Task: estimate the HSE06@PBE result for ordered Ge0.4Si0.6 (#12).
Answer: calculated smallest direct gap 1.415 eV

Q: What does hybrid DFT (HSE06) give for TiSnS4 (Pc) (-1.2% biaxial strain in the (001) plane) (remark: doubtful: the k-points may have missed a band edge, or a crossing of bands)?
A: The calculated smallest direct gap is 0.920 eV.

Task: estimate the GLLB-SC result for Zn3S2Se (#156).
Answer: calculated smallest direct gap 2.650 eV

Task: estimate the PBE0@PBE result for ordered LiCl0.75Br0.25 (#12) (under biaxial strain of +2.4% in the (010) plane).
Answer: calculated smallest direct gap 7.287 eV

Task: estimate the WC result for a sheet of SnPbO2 (uniaxial strain of +0.5% in the sheet plane, transverse to the shortest primitive vector).
Answer: calculated smallest direct gap 2.611 eV

Q: What does PBE0 give for ZnCaSi2O6 clinopyroxene?
A: The calculated smallest direct gap is 7.097 eV.

Q: What does B3PW91 give for aluminum antimonide (#216)?
A: The calculated smallest direct gap is 2.469 eV.
In experiments on AlSb (F-43m), the smallest direct gap is 2.22 eV (zincblende).

Task: estimate the DFT-PBEsol result for ZnBeS2 (#156) (under biaxial strain of -1.5% in the (0001) plane).
Answer: calculated smallest direct gap 2.915 eV